Computed values

Compound	Symmetry	Case	Method	Remark	Formation energy [eV/atom]
Pb3C2Ge	P3m1, #156	-	DFT (LDA)	doubtful: it includes the strain energy of another functional's geometry	1.2
GaScN2 (gallium scandium nitride)	P3m1, #156	-	PET-OMAD-S (machine-learned potential)	-	-1.1
HfNbCN	P3m1, #156	-	PET-OMat-S (machine-learned potential)	-	-0.8
NaBiTeSe	P3m1, #156	P3m1 configuration, 17% heteroatomic pairs	MACE-MPA-0 (machine-learned potential)	-	-0.5
ZnSiN2	R3m, #160	-	DFT-PBEsol	-	-0.8
Au2Sb (gold antimonide)	P4/nmm, #129	-	PET-OMat-S (machine-learned potential)	-	0.0
In2TeSe	R3m, #160	-	rSCAN	doubtful: it includes the strain energy of another functional's geometry	-0.6
ZnAl2CGe	P3m1, #156	-	DFT-PBEsol	doubtful: it includes the strain energy of another functional's geometry	0.3